{"compound": "Al_Zn point defect close to the interface of amorphous Al2O3 on amorphous InGaZn4O7", "system": "in the amorphous InGaZn4O7, 0.1 Å away from interface 1", "method": "HISS", "remark": "one site in one model; shallow levels aren't counted", "stable charge q between the valence and conduction band edges of a-InGaZn4O7 [e]": 1}
{"compound": "V_O + 2 F near the a-HfO2/a-InGaZn4O7 interface", "system": "in the amorphous InGaZn4O7, 0.6 Å away from interface 1", "method": "DFT-r2SCAN", "remark": "one site in one model; shallow levels aren't counted", "stable charge q between the valence and conduction band edges of a-InGaZn4O7 [e]": 0.00}